DFT results

trigonal SnSiGe2 (space group P3m1), at 4.5 GPa by DFT (PBEsol) → electronic DOS in a window of about ±0.2 eV centered on the Fermi energy 0.121 states/eV per atom
tetragonal Ta3Co (space group P4/mmm) by DFT (r2SCAN) → electronic DOS in a window of about ±0.2 eV centered on the Fermi energy 0.849 states/eV per atom, mean Fermi speed 4.049 10⁵ m/s